First-principles data

Calculations on Mn substituting for Fe (Mn_Fe) in Pd5Fe4 (No. 139) (on 1 of 12 sublattice sites) with r2SCAN (remark: doubtful: the result may have an error that comes from the set-up or the analysis) yield a ΔE_sub of -0.84 eV.
Calculations on Si substituting for Ge (Si_Ge) in Al3Au4Sr2Ge (No. 115) (on 1 of 4 sublattice sites) with HSE06 yield a ΔE_sub of 0.10 eV.
With r2SCAN, we obtain for Ca substituting for La in LaZnSbS (R-3m) (1 in 8) a ΔE_sub of 1.40 eV.
With SevenNet-l3i5 (machine-learned potential), we obtain for Zn substituting for Al (Zn_Al) (next to 3 P and 1 Sb) in ordered AlP0.2As0.2Sb0.6 (No. 160) (on 1 of 20 sublattice sites) a ΔE_sub of 0.21 eV.
Calculations on Cl substituting for S (Cl_S) in Sb2SSe2 (No. 160) (on 1 of 7 sublattice sites) with SevenNet-l3i5 (machine-learned potential) (remark: doubtful: it includes the strain energy of another functional's geometry) yield a ΔE_sub of -0.99 eV.
With r²SCAN+SOC, we obtain for Bi substituting for Sn (Bi_Sn) (site 6 of 7) in Sn7Ge2Si5 (No. 44) (on 1 of 14 sublattice sites) (remark: doubtful: it includes the strain energy of another functional's geometry) a ΔE_sub of 0.99 eV.
With r2SCAN, we obtain for Ru substituting for Rh (Ru_Rh) in In2Rh (No. 123) (on 1 of 8 sublattice sites) a ΔE_sub of 0.69 eV.
Calculations on Mg substituting for Li (Mg_Li) (9-fold site) in LiP (No. 14) (on 1 of 32 sublattice sites) with r2SCAN yield a ΔE_sub of 1.32 eV.